Crystal & Case & Theory & Remark & Energy of the solute at its most stable segregation site minus that on a substitutional site in bulk TiSi$_{2}$ [eV] \\
\hline
P_Ti substitutional defect at the (113) twin boundary in C54-type TiSi$_{2}$ & one solute atom per 0.72 nm², with a the shortest axis and c the longest & RPBE & not checked against measurements; the solute relaxes over 1 Å off that site & -2.15 \\